Calculated properties

A Hf atom (bonded to 4 Cl, and to 2 O of the surface) of intact adsorbed HfCl4 on hydroxylated m-HfO$_{2}$($\bar{1}$11) with terminal and bridging OH coverages of 2.3 and 2.3 nm⁻² (at a coverage of 0.76/nm²) was studied in HSE06 ΔSCF on r2SCAN+rVV10 geometries (remark: its lab check passed, but had no case like this; partly dissociated, with a bond stretched by over 18%; at best metastable, as a reacted form is lower; a bond of the surface opens; less sure for a transition metal in a compound), where its core-level Hf 4f7/2 binding-energy shift (relative to the substrate's own line) equals 0.72 eV.